When MgZnSn₂As₄ (I4̄) (T/K = 300) is calculated with r2SCAN+rVV10, the cubic anharmonic force as a percentage of the harmonic force at classical thermal displacements is 18, the percent of heat-carrying phonon scattering due to four-phonon processes is 11 and the off-diagonal contribution to lattice thermal conductivity in percent is 1.
When Ge₄SiS₆ (Cc) is calculated with r2SCAN+rVV10 and r2SCAN, the position of the strongest Raman peak is 222 cm^-1, the percentage share of the strongest Raman line in the spectrum's area is 9, the Raman efficiency of the strongest peak is 2000 ×10⁻⁹ per cm per sr, the Raman scattering efficiency integrated over the whole spectrum is 22000 ×10⁻⁹ per cm per sr and the average high-frequency dielectric constant ε∞ is 7.43.